First-principles data

According to MACE-MPA-0 (machine-learned potential), CaPdNiP2 [I-4m2] has a single-crystal elastic constant C44 of 46.30 GPa, a Poisson's ratio from the Hill-averaged bulk and shear moduli of 0.333, a speed of sound (longitudinal, polycrystalline) of 5.517 km s⁻¹, a transverse wave speed c_T in a polycrystalline solid of 2.761 km s⁻¹ and a Debye temperature from elastic constants of 368.3 K.
According to PET-OMat-S (machine-learned potential), SrZrPI [R3m] has a single-crystal elastic constant C44 of 21.74 GPa, a Poisson's ratio from the Hill-averaged bulk and shear moduli of 0.282, a speed of sound (longitudinal, polycrystalline) of 3.802 km s⁻¹, a transverse wave speed c_T in a polycrystalline solid of 2.094 km s⁻¹ and a Debye temperature from elastic constants of 230.1 K.
At the PET-OMAD-S (machine-learned potential) level, In5Al2P5Sb2 [R3m] shows a single-crystal elastic constant C44 of 24.43 GPa, a Poisson's ratio from the Hill-averaged bulk and shear moduli of 0.300 and a H_V (empirical estimate) of 4.178 GPa.
At the EAM (force field) level, Mo₃Co₃Al₂ [R32, #155] shows a single-crystal elastic constant C44 of 58.87 GPa, a Poisson's ratio from the Hill-averaged bulk and shear moduli of 0.339, a speed of sound (longitudinal, polycrystalline) of 5.325 km s⁻¹, a transverse wave speed c_T in a polycrystalline solid of 2.627 km s⁻¹ and a Debye temperature from elastic constants of 357.6 K.
At the PET-MAD-S 1.6 (machine-learned potential) level, YScAu₂Ge₂ [P3m1, #156] shows a single-crystal elastic constant C44 of 54.43 GPa, a Poisson's ratio from the Hill-averaged bulk and shear moduli of 0.306, a speed of sound (longitudinal, polycrystalline) of 4.089 km s⁻¹, a transverse wave speed c_T in a polycrystalline solid of 2.162 km s⁻¹ and a Debye temperature from elastic constants of 266.1 K.
According to SevenNet-0 (machine-learned potential), Sr4SbTe2Cl [I4/mmm] has a single-crystal elastic constant C44 of 9.94 GPa, a Poisson's ratio from the Hill-averaged bulk and shear moduli of 0.317, a speed of sound (longitudinal, polycrystalline) of 3.595 km s⁻¹, a transverse wave speed c_T in a polycrystalline solid of 1.859 km s⁻¹ and a Debye temperature from elastic constants of 186.0 K.
According to r²SCAN, Li₂HgBr₄ [I4̄, #82] has a single-crystal elastic constant C44 of 7.87 GPa, a Poisson's ratio from the Hill-averaged bulk and shear moduli of 0.324, a speed of sound (longitudinal, polycrystalline) of 2.188 km s⁻¹, a transverse wave speed c_T in a polycrystalline solid of 1.116 km s⁻¹ and a Debye temperature from elastic constants of 120.9 K.
At the PET-OMat-S (machine-learned potential) level, Pt3AuSb8 [R-3] shows a single-crystal elastic constant C44 of 47.98 GPa, a Poisson's ratio from the Hill-averaged bulk and shear moduli of 0.304, a speed of sound (longitudinal, polycrystalline) of 3.927 km s⁻¹, a transverse wave speed c_T in a polycrystalline solid of 2.083 km s⁻¹ and a Debye temperature from elastic constants of 240.0 K.
At the PET-OMat-S (machine-learned potential) level, Ru3Ir3Co [R3m] shows a single-crystal elastic constant C44 of 158.7 GPa, a Poisson's ratio from the Hill-averaged bulk and shear moduli of 0.235, a speed of sound (longitudinal, polycrystalline) of 5.725 km s⁻¹, a transverse wave speed c_T in a polycrystalline solid of 3.370 km s⁻¹ and a Debye temperature from elastic constants of 464.1 K.
At the MACE-MPA-0 (machine-learned potential) level, TiPtIn [P6̄2m, #189] shows a single-crystal elastic constant C44 of 48.58 GPa, a Γ-point frequency of the computational cell's topmost phonon branch of 217.0 cm-1, a Poisson's ratio from the Hill-averaged bulk and shear moduli of 0.369, a speed of sound (longitudinal, polycrystalline) of 4.214 km s⁻¹, a transverse wave speed c_T in a polycrystalline solid of 1.920 km s⁻¹ and a Debye temperature from elastic constants of 246.1 K.
According to PET-MAD-S 1.6 (machine-learned potential), YZn2Al2 [I4/mmm] has a single-crystal elastic constant C44 of 59.15 GPa and a Poisson's ratio from the Hill-averaged bulk and shear moduli of 0.246.
At the EAM (force field) level, WFe₂Al [P4/mmm, #123] shows a single-crystal elastic constant C44 of 75.56 GPa, a Poisson's ratio from the Hill-averaged bulk and shear moduli of 0.315, a speed of sound (longitudinal, polycrystalline) of 4.801 km s⁻¹, a transverse wave speed c_T in a polycrystalline solid of 2.497 km s⁻¹ and a Debye temperature from elastic constants of 348.0 K.